Simulation summary

crystal; space group; system; functional; remark; E − E(P1 order, 50% unlike pairs) [meV/atom]
Cs3FrH4O4; P1, triclinic; P1 ordering, 40% unlike pairs; PET-MAD-S 1.6 (machine-learned potential); -; 2.349
AsIn3Se4Zn; P1, triclinic; P1 ordering, 39% unlike pairs; PBEsol+D3(BJ); doubtful: it includes the strain energy of another functional's geometry; 10.87